Calculated properties

rev-vdW-DF2//r2SCAN+rVV10 run on methylated amorphous SiO2 (a model of SiOCH), with 2.8 Si-CH3 and 1.4 OH per nm², reaction O-H* + Ge2H6 → O-GeH3* + GeH4, 1.45 nm² cell (remark: r2SCAN+rVV10 missed its lab check on barriers; one patch of a glass that a learned potential made; the slab may have a lower form) finished: activation barrier (from the adsorbed state) = 2.02 eV, transition-state energy (relative to the separated reactants) = 1.60 eV
RPBE run on interstitial O at the asymmetric 53° (12 -10 -2 3)/(-4 -6 10 13) grain boundary in hcp Ru, site no. 100 of 161 in order of increasing energy from a machine-learning potential, 0.77 solutes per nm² (remark: not checked against measurements) finished: segregation energy from its most stable site in bulk Ru (negative if bound) = -0.71 eV
DFT-r2SCAN run on an O vacancy with added N near the interface of amorphous SiO2 on amorphous InGaZnO4 (model 2), 6.6 Å into the amorphous InGaZnO4 from interface 1 (remark: one site in one model; a metastable level in HSE06; the glass itself may hold the carrier; includes a wider rearrangement of the stack; an unsure charge correction; the same calculation in HSE06 missed its lab check) finished: transition level above valence band of amorphous InGaZnO4 (+4/+3) = 1.33 eV, transition level above valence band of amorphous InGaZnO4 (+3/+2) = 0.79 eV
BEEF-vdW on rescaled rev-vdW-DF2 geometries run on substitutional Si at a top-layer Al site of the Al/Ru-terminated RuAl(110) surface (remark: the same calculation in rev-vdW-DF2 missed its lab check on pure metals) finished: substitution energy (Si taken from solid Si, Al returned to solid Al) = -0.40 eV, segregation energy (from the like site 4.2 Å deep, negative if this site is favored) = -0.07 eV
DFT-r2SCAN run on In-Ga-Zn oxide (amorphous, 10:1:1 metal atomic ratio), O atom (bonded to 2 In and 1 Ga; 3.02 Å from the defect) at interstitial H (charge -1; as a hydroxyl; nearest metals In at 2.6 Å, In at 2.6 Å, In at 2.8 Å, In at 2.9 Å and In at 3.0 Å) (remark: such values missed their lab check; a learned potential made the glass; it may ionize in a larger cell; metals trap two of the electrons, and in HSE06 such forms are almost never as stable as charge +1; includes a lasting rearrangement of the glass) finished: quadrupole coupling C_Q of ¹⁷O = 3.62 MHz, field-gradient asymmetry η = 0.16
HSE06-D3(BJ)//r2SCAN+rVV10 run on 4H-SiC(0001), with one H on each top Si atom, etch step (*C)3SiH + H2O(g) → (*C)3Si(OH) + H2(g) (H2O replacing H), 0.98 nm² cell (remark: not checked against measurements; on the hexagonally stacked one of this polytype's two terraces) finished: adsorption energy before reaction (negative if bound) = -0.12 eV, reaction energy (from the separated reactants to the separated products) = -0.81 eV, reaction energy (from the separated reactants to the adsorbed products, before desorption) = -0.87 eV, desorption energy of the gaseous product = 0.07 eV
HSE06 on r2SCAN geometries run on InGaZnO₄ in a low-density amorphous state at 5.53 g/cm³, O atom (neighbours Zn at 1.87 Å (which has 4 O), Zn at 1.89 Å (4 O), In at 2.12 Å (5 O); 2.62 Å from the defect) at interstitial H (charge 0; as H on metal; nearest metals Zn at 1.7 Å, In at 2.4 Å, Zn at 2.7 Å, Zn at 3.0 Å and Zn at 3.8 Å) (remark: a learned potential made the glass; the structure isn't a minimum in HSE06; this form is never the stable one in HSE06) finished: isotropic ¹⁷O hyperfine coupling = -21.1 MHz, principal ¹⁷O hyperfine value (smallest in size) = 3.4 MHz, principal ¹⁷O hyperfine value (middle in size) = 3.7 MHz, principal ¹⁷O hyperfine value (largest in size) = -70.5 MHz
ωB97X-D3(BJ) run on pre-reaction complex of the gas-phase reaction WCl₅ + Si(NH₂)(OSiH₃)₃ → W(NH₂)Cl₄ + SiCl(OSiH₃)₃, doublet; second reactant: a molecular model of an amino group on oxide; surface modeled: silicon oxynitride finished: Si-Cl distance (bond that the reaction forms) = 3.40 Å, Si-Cl Mayer bond order (bond that the reaction forms) = 0.05
detailed balance with unit sticking on optB88-vdW//rev-vdW-DF2 run on AlBr* on W(110) (remark: the same calculation in rev-vdW-DF2 missed its lab check on binding energies) finished: log10 of the desorption rate constant in s⁻¹ (200 °C) = -13.0, log10 of the desorption rate constant in s⁻¹ (300 °C) = -8.0, log10 of the desorption rate constant in s⁻¹ (400 °C) = -4.5
HSE06 on r2SCAN geometries run on a-InGaO (In:Ga = 1:5), O atom (bonded to 2 In and 2 Ga; 2.88 Å from the defect) at an O vacancy holding one H (charge -1; as H on metal; the missing O was bonded to 1 In and 2 Ga; nearest metals Ga at 1.9 Å, In at 2.0 Å, Ga at 2.4 Å, Ga at 3.4 Å and Ga at 3.6 Å) (remark: such values missed their lab check; a learned potential made the glass; metals trap two of the electrons, and in HSE06 such forms are almost never as stable as charge +1) finished: quadrupole coupling C_Q of ¹⁷O = -2.66 MHz
r2SCAN+rVV10 run on one titanium atom on an unsupported 1T-ZrS₂ monolayer with two sulfur vacancies, one on each side, at the closest possible distance, in its adsorbed configuration finished: Bader charge of Ti = 1.10 e, Hirshfeld moment of Ti = 0.30 μB, net spin moment = 2 μB, shortest Ti-S distance = 2.31 Å, shortest Ti-Zr distance = 2.91 Å
LAK + Landauer transport run on O at the Σ5 [001] symmetric tilt grain boundary with (310) boundary plane in fcc Rh, solute in interstitial positions, 4.38 per nm² of boundary area (remark: the same calculation in r2SCAN missed its lab check on pure metals' clean boundaries; the solute changed the boundary's structure; the functionals differ widely on the added resistance; may not be converged) finished: specific resistance added to the clean boundary's = 0.060 fΩ m², specific resistance = 0.563 fΩ m², mean electron reflection probability = 57.3 %, Landauer conductance per area = 1.018 ×10¹⁵ S/m²
harmonic transition-state theory on rev-vdW-DF2 run on surface reaction AlH₃I* + TiI₃* → TiHI₃* + AlH₂I* on the Al-terminated γ-TiAl(110) surface (remark: this method missed its lab check on barriers; a bond is so stretched that an adsorbate may be little more than its pieces; the saddle is only one stage's, and another may be higher; DFT didn't follow the whole path) finished: log10 of the forward rate constant in s⁻¹ (200 °C, per site at unit coverages) = 11.4, log10 of the forward rate constant in s⁻¹ (300 °C, per site at unit coverages) = 11.7, log10 of the forward rate constant in s⁻¹ (400 °C, per site at unit coverages) = 11.9, log10 of the backward rate constant in s⁻¹ (300 °C, per site at unit coverages) = 10.4
optB88-vdW//rev-vdW-DF2 run on NHNH(a) → 2 NH(a) over Mo(111) (remark: the same calculation in rev-vdW-DF2 missed its lab check) finished: activation barrier from the adsorbed reactant = 0.25 eV, energy of the transition state relative to the gas-phase reactant = -2.75 eV
ωB97M-V//ωB97X-D3(BJ) run on dissociative attachment of a free electron to ZrCl₃I (gas phase, products ZrCl₃⁻ and I) (remark: not checked against measurements; a ground state's spin is unsure) finished: thermochemical threshold energy at 0 K = 1.83 eV
r2SCAN+rVV10 run on (Y, Ti)-codoped Hf₀.₅Zr₀.₅O₂ in the antipolar Pbca structure (12.5% and 6.25% cation substitution, respectively, with compensating vacancies at 3.12% of O sites), relaxed lattice parameters and positions (zero stress), one Hf₁₃Zr₁₃Y₄Ti₂O₆₂ SQS, no configurational averaging (remark: not checked against measurements) finished: energy relative to the polar Pca21 phase = -7.9 meV per formula unit
DFT-r2SCAN run on rutile GeO₂, complex of substitutional N on the O site and substitutional N on the O site, charge +2, atom: N with 1 N at 1.24 Å and 2 Ge at 1.87 to 2.12 Å, part of the defect finished: Bader charge of N (ground state) = -0.61 e
r2SCAN+rVV10 run on polar orthorhombic (Pca21) ZrO₂ with Y on 6.25% of the cation sites and compensating vacancies on 1.56% of the O sites, (111) film, -3% biaxial strain, Zr₃₀Y₂O₆₃ SQS cell, homogeneous polarization switching via Pbcm with O crossing the cation planes (remark: not checked against measurements) finished: switching barrier = 110.4 meV per formula unit, energy of the reversed state relative to the start, with the dopants left in place = 9.0 meV per formula unit, spontaneous polarization (half the charge switched along c) = 67.7 μC/cm², spontaneous polarization (normal to the film) = 40.9 μC/cm²
DFT-PBEsol run on Ce-doped polar orthorhombic Hf₀.₅Zr₀.₅O₂ (Pca2₁) with Ce on 3.12% of cation sites, relaxed lattice parameters and positions (zero stress), one Zr₁₆Hf₁₅CeO₆₄ SQS, no configurational averaging (remark: not checked against measurements) finished: mean optical permittivity = 5.42
DFT-r2SCAN run on GaN (P6₃mc), ordered In-for-Ga substitution (1 per 2 Ga sites), wurtzite-type, uncharged GaInN₂ cell with P3m1 symmetry, In ordered into full (0001) monolayers, shear plane (101̄0), shear direction [1̄21̄0], stress-free in all other components finished: distance between the Ga-N neighbours that the load stretches most (at 0% shear strain) = 2.029 Å, distance between the Ga-N neighbours that the load stretches most (at 1.4% shear strain) = 2.035 Å, distance between the Ga-N neighbours that the load stretches most (at 3.5% shear strain) = 2.044 Å, distance between the Ga-N neighbours that the load stretches most (at 7% shear strain) = 2.061 Å, distance between the Ga-N neighbours that the load stretches most (at 10.5% shear strain) = 2.077 Å, distance between the Ga-N neighbours that the load stretches most (at 14% shear strain) = 2.091 Å
rev-vdW-DF2//r2SCAN+rVV10 run on CF₂ on H-terminated Si(110), all top-layer Si dangling bonds capped by H, coverage 0.80 per nm², reacted: CHF2 (with H from the surface, on Si) (remark: not checked against measurements; other products may be lower) finished: reactive adsorption energy from the gas (negative if exothermic) = -2.52 eV
r2SCAN+rVV10 run on a free-standing (011) film of 8 cation layers cut from polar orthorhombic (Pca21) ZrO2, polar axis c, at -3% biaxial strain, bare, faces named by its polarization as cut (remark: not checked against measurements; the film left that phase as it relaxed, and what it became depends on the search) finished: mean bond length of O bound to 3 cations (at the polarization's positive face) = 2.13 Å, mean Bader charge of O bound to 3 cations (at the polarization's positive face) = -1.31 e
r2SCAN+rVV10 run on hydroxylated α-Al2O3(0001), with 15.3 bridging OH per nm², band of the bend of OH bonded to two Al (the 2nd highest in wavenumber of 3 such; 2 modes per cell) at the reacting site after the step O-H* + MoF6 → O-MoF5* + HF, 1.4 nm² cell (remark: such values missed their lab check in r2SCAN+rVV10; the product may have lower forms) finished: harmonic wavenumber of the band's lowest mode = 853 cm-1, harmonic wavenumber of the band's highest mode = 867 cm-1
ωB97M-V//PBE0-D3(BJ) run on the gas-phase reaction HfCl3I → HfCl3 + I (remark: not checked against measurements) finished: bond dissociation enthalpy at 298 K = 339.0 kJ/mol, Gibbs energy of reaction at 298 K and 1 bar = 300 kJ/mol, Gibbs energy of reaction at 500 K and 1 bar = 272 kJ/mol, Gibbs energy of reaction at 700 K and 1 bar = 245 kJ/mol
HSE06 on r2SCAN+rVV10 geometries run on Sc/Nb co-doped tetragonal HfO₂ (P42/nmc) with 6.25% Sc and 6.25% Nb on the cation sites, relaxed lattice parameters and positions (zero stress), one Hf₂₈Sc₂Nb₂O₆₄ SQS, no configurational averaging (remark: the same calculation in r2SCAN+rVV10 missed its lab check) finished: energy relative to the polar Pca21 phase = 61.7 meV per formula unit
DFT-HSE06 run on near-interface V_O at the 4H-SiC(11̄00)/SiO₂ interface, 1.2 Å from interface 2 in a-SiO₂, coordinated by 2 Si (remark: one site in one model; the defect moves or rebonds away from this site; this method missed its lab check; includes rebonding) finished: mass-weighted displacement ΔQ between the charge states (0/-2) = 10.2 amu^½ Å
B2GP-PLYP-D3(BJ)//ωB97X-D3(BJ) run on process IrO(g) + e⁻ → Ir⁺(g) + O(g) + 2e⁻ (remark: not checked against measurements; a ground state's spin is unsure) finished: thermochemical threshold energy at 0 K = 13.61 eV
DFT-r2SCAN run on zinc-blende SiGe, interstitial W, ordered compound, not a random alloy, M_tot(q = +1) = 1 μB, M_tot(q = 0) = 0 μB (remark: such energies were too low in their lab check) finished: vertical emission energy if radiative (electron capture at charge +1) = 0.59 eV, vertical photoionization energy (hole release from charge +1) = 0.18 eV
r2SCAN+rVV10//rev-vdW-DF2 run on reaction Cu(acac)2* → Cu(acac)* + acac* on Al-terminated θ-CuAl2(001) precovered with 21.9 Cu per nm², 1.83 nm² cell, acac: acetylacetonate (remark: the same calculation in rev-vdW-DF2 missed its lab check on clean surfaces' barriers; the barrier may be far too high, as the path may not begin at the reactant's lowest pose; the surface itself rearranges; counts from the reactant's rearranged layer; the layer is metastable; the clean surface's value is doubtful; it binds differently on the clean surface) finished: energy of the transition state less that on the clean surface, both relative to the gas = 0.53 eV
ωB97X-D3(BJ) run on pre-reaction complex of the gas-phase reaction MoCl₅ + Si(OCH₃)(OSiH₃)₃ → Mo(CH₃O)Cl₄ + SiCl(OSiH₃)₃, doublet; second reactant: a molecular model of a methoxy group; surface modeled: silica finished: Si-Cl distance (bond that the reaction forms) = 3.34 Å, Si-Cl Mayer bond order (bond that the reaction forms) = 0.06
rev-vdW-DF2 run on NO/CoAl(110) with mixed Al/Co termination finished: zero-point energy change on adsorption = 0.06 eV, net Bader charge on the adsorbate = -0.70 e, work function change on adsorption (one adsorbate per 0.91 nm²) = 0.26 eV, highest harmonic wavenumber of the adsorbate = 1502 cm-1
rev-vdW-DF2 run on CHNH(ads) → CNH(ads) + H(ads) on Si-terminated IrSi(011) (axes b < a < c) (remark: not checked against measurements) finished: reaction energy (each species adsorbed separately) = 0.43 eV